Calculated properties

[r2SCAN+rVV10] PrAl3Br12 [P3121] (remark: 4f levels left out): E above hull = 12 meV/atom, mass density = 3.49 g/cm³
[DFT-r2SCAN] Zr4NiCu [I422]: avg. Bader charge (Zr) = 0.69 e, avg. Bader charge (Ni) = -1.45 e, avg. Bader charge (Cu) = -1.33 e
[DFT-r2SCAN] La3Au2Si4 [C2/m]: density of states at the Fermi energy including spin-orbit interaction = 0.48 per eV per atom
[DFT-r2SCAN] Sc5Zr3 [Pmm2]: first-neighbor distance r(Sc–Zr) = 3.19 angstrom, nearest-neighbour Zr–Zr distance = 3.20 angstrom, nearest-neighbour Sc–Sc distance = 3.21 angstrom
[DFT-r2SCAN] Rb2(NH3)2C2 [C2/m]: Rb 4p electron count per atom (filled states) = 6.0, mean energy of the filled rubidium 4p states measured from the valence band edge = -10.54 eV, C 2p electron count per atom (filled states) = 3.0, mean energy of the filled carbon 2p states measured from the valence band edge = -0.96 eV, N 2p electron count per atom (filled states) = 4.4, mean energy of the filled nitrogen 2p states measured from the valence band edge = -5.07 eV
[r2SCAN+rVV10] Na6HgBr6Cl2 [Fm-3m]: theoretical minimum vertical gap between the valence and conduction bands = 2.38 eV, theoretical band gap in the presence of spin-orbit coupling = 2.34 eV
[DFT-r2SCAN] YIrSi [P4/nmm]: total spin magnetic moment with spin-orbit coupling = 0.23 μB per formula unit
[DFT-HSE06] Cr2Ti3V(PO4)6 [P1]: maximum magnitude of the atomic-sphere moment μ(Cr) = 3.27 μ_B, maximum magnitude of the atomic-sphere moment μ(V) = 1.52 μ_B, maximum magnitude of the atomic-sphere moment μ(Ti) = 0.68 μ_B
[r2SCAN+rVV10] ordered Rb0.5K0.5PbBi [Imm2]: unscreened Drude plasma energy = 3.91 eV, minimum Drude plasma frequency over polarization directions = 0.50 eV, energy of the lowest plasmon mode = 10.77 eV, plasmonic FOM (−Re ε/Im ε) at 633 nm = 1.2, total solar absorptance of an opaque surface = 30 %, luminous transmittance of a 10 nm thick film = 34 %
[DFT-r2SCAN] Mg8Zn2Sn [C2/m]: modulus of rigidity = 18.6 GPa, E-modulus = 49.0 GPa, Poisson's ratio σ = 0.32, mass density = 3.20 g/cm³, K = 43.0 GPa, universal anisotropy index A^U = 1.3
[r2SCAN+rVV10] Sc5HfSb6 [C2/m], 121Sb Mössbauer spectrum: mean IS (vs. InSb) = 1.45 mm/s
[DFT-r2SCAN] RuRhPt6 [C2/m]: μ_Ru = 1.11 μ_B, μ_Rh = 0.60 μ_B
[r2SCAN+U] Cu2Mn2O7 [C2/c]: E above hull = 233 meV/atom, mass density = 4.29 g/cm³
[r2SCAN+rVV10] RbUS3 [Pm-3m]: avg. Bader charge (Rb) = 0.85 e, avg. Bader charge (U) = 2.17 e, avg. Bader charge (S) = -1.00 e
[DFT-r2SCAN] Fe2Ni2Ga [R-3m]: C_abs/V of a small sphere in water (400–700 nm) = 19 μm²/μm³, C_abs/V of a small sphere in water (700–1350 nm) = 6.5 μm²/μm³
[r2SCAN+rVV10] Sn3AsTe2 [C2/c]: first-neighbor distance r(Sn–As) = 2.87 angstrom, first-neighbor distance r(Sn–Te) = 3.06 angstrom